Simulation summary

Compound; Space group; Method; Formation energy [eV per atom]
tetragonal Pt2Zr3Hf; P4mm; r2SCAN+SOC; -0.8
hexagonal MgSr5; P-6m2; PBEsol; 0.0
tetragonal Ag8ScZr; P4/m; r2SCAN+SOC; -0.1
tetragonal V3Si2; P4/mbm; r²SCAN; -0.5